Calculated properties

formula, space group, method, DOS near E_F (about ±0.4 eV) [states/eV per atom], Hill-averaged shear modulus G_H [GPa], Young's modulus E in the Hill approximation [GPa], Poisson's ratio from the Hill-averaged bulk and shear moduli, polycrystalline longitudinal sound velocity [km/s], polycrystalline transverse sound velocity [km/s]
Pd4Hg3, Immm, r²SCAN, 0.338, 28.35, 79.44, 0.401, 3.472, 1.411